Computed values

Calculations on the (010) face of Na2CrF4 (space group P21/c, No. 14) (4.7 Å slab) with DFT-PBEsol yield a VBM depth below vacuum of 3.01 eV.

With optPBE-vdW, we obtain for the (100) surface of LuHOSe (space group P21/m) (15.2 Å film) a VBM depth below vacuum of 5.31 eV.

Calculations on the (110) face of Rb2KCoH6 (space group Fm-3m, No. 225) (11.7 Å slab) with DFT-PBEsol yield a VBM depth below vacuum of 2.62 eV.

Calculations on the (101) surface of Ba3Lu2O6 (space group I4/mmm) (8.4 Å film) with DFT-PBEsol yield a VBM depth below vacuum of 4.16 eV.

With vdW-DF2, we obtain for the (100) face of ordered ZnS0.2Te0.8 (space group Imm2, No. 44) (4.2 Å slab) a VBM depth below vacuum of 5.78 eV.

Calculations on the (010) face of CuZnGaSe3 (space group Cm, No. 8) (5.9 Å slab) with HISS yield a VBM depth below vacuum of 6.17 eV.

With HISS, we obtain for the (010) surface of Mg2Cd3S2Se3 (space group Cm) (8.4 Å film) a VBM depth below vacuum of 6.99 eV.

With HISS, we obtain for the (11-20) face of LaPbSbO6 (space group P312, No. 149) (10.9 Å slab) a VBM depth below vacuum of 8.42 eV.